Simulation summary

Calculations on the reaction Ir(hfac)(CO)* → Ir(CO)* + hfac* on Ir(111) (hfac: hexafluoroacetylacetonate) with rev-vdW-DF2 (remark: this method missed its lab check; DFT didn't follow the whole path) yield an activation barrier relative to the adsorbed reactant of 0.68 eV. With r2SCAN+rVV10, we obtain for the reaction Si2Cl6(g) → SiCl3* + SiCl3* (dissociative adsorption) at two bonded surface atoms (bare Si and bare Si) on otherwise H-terminated Si(110) (computational cell spanning 1.25 nm^2) (remark: not checked against measurements) a reaction energy relative to the separated reactants of -1.89 eV. Calculations on an In atom (bonded to 5 O; 2.73 Å from the defect) at interstitial H (charge +1; as a hydroxyl; nearest metals Zn at 2.4 Å, In at 2.5 Å, Zn at 2.6 Å, In at 2.6 Å and In at 2.7 Å) in indium zinc oxide (amorphous, 1 In per 1 Zn) with HSE06 on r2SCAN geometries (remark: such values missed their lab check, which had only other elements; a learned potential made the glass) yield a ¹¹⁵In NMR quadrupolar coupling parameter C_Q of 188 MHz. Calculations on a substrate-free ZrO2 film 8 cation layers thick, cut parallel to the (011) plane of the monoclinic P21/c crystal (+3% equibiaxial strain, adsorbate-free) with LDA on r2SCAN+rVV10 geometries (remark: not checked against measurements) yield a surface formation energy (mean of both faces, relative to the equally strained crystal) of 1.55 J m⁻², a ΔE vs. unstrained bulk m-phase (P21/c) of 576.1 meV per cation, an excess energy of the equally strained parent bulk over the zero-strain bulk monoclinic polymorph (P21/c) of 90.6 meV per cation and an absolute vacuum-level difference between the two surfaces of 0.00 eV.